Calculated properties

| Crystal | Symmetry | Functional | Bulk modulus B0 [GPa] |
|---|---|---|---|
| Ba3ZnTaNbO9 | P3m1 | MACE-MPA-0 (machine-learned potential) | 129 |